Simulation summary

Crystal	Space group	System	Method	Longest distance from In to its first shell of neighbours [Å]	Strain normal to the (010) plane [%]
monoclinic ordered Sc0.5In0.25Al0.25N	No. 6	+1% equibiaxial strain in (010)	r²SCAN	2.226	-0.921